When an F-containing As vacancy near the interface of Al2O3 on an As-terminated GaAs(001) surface (0.7 Å into the GaAs from its upper (001) interface with Al2O3, arsenic-terminated (interface 1)) is calculated with HSE06 hybrid DFT (remark: one site in one model; the defect moves or rebonds away from this site; includes a wider rearrangement of the stack; its depth differs with its charge; not checked against measurements), the binding energy E_b referenced to an isolated F atom, positive for a bound state, with the defect charge unchanged at +1 is 5.57 eV, the binding energy E_b referenced to an isolated F atom, positive for a bound state, with the defect charge unchanged at 0 is 6.54 eV and the F binding energy E_b (free-atom reference, E_F at the GaAs VBM, positive = bound) is 6.54 eV.